DFT results

Calculations on K2SnCl6 (potassium chlorostannate) (space group P21/c) with HSE06 hybrid DFT yield a calculated least direct gap of 4.13 eV.